Simulation summary

hcp elemental lithium, strained +1.8% in shear between [11-20] and [1-100]; RPBE (remark: without LO-TO splitting); ω_max(Γ) 322 cm^-1